crystal; space group; system; theory; result
ScMnAsO; P4/nmm; spins 90° spiral; PBEsol; "unit-cell parameter a 3.684 Å; c-axis lattice parameter 8.173 Å; ρ 5.713 g/cm^3; average nearest-neighbour interatomic distance 2.230 Å"
monoclinic NbZrSe₃Te; Pm, #6; -; r²SCAN+rVV10; "unit-cell parameter a 6.370 Å; cell length b 3.669 Å; c-axis lattice parameter 12.75 Å; ρ 6.114 g/cm^3; average nearest-neighbour interatomic distance 2.661 Å; angle β between the conventional lattice vectors a and c 90.07 °"
tetragonal Pb₃Ru₄Mn; I4/mmm, #139; -; r²SCAN; "unit-cell parameter a 4.587 Å; c-axis lattice parameter 12.90 Å; ρ 13.23 g/cm^3; average nearest-neighbour interatomic distance 2.777 Å; minimum first-shell coordination distance d_min of Mn 2.785 Å; maximum first-shell Mn–neighbour separation r_max 2.785 Å"
TaCrIr6; P4/mmm; -; r²SCAN; "unit-cell parameter a 5.469 Å; c-axis lattice parameter 3.857 Å; ρ 19.95 g/cm^3; average nearest-neighbour interatomic distance 2.705 Å"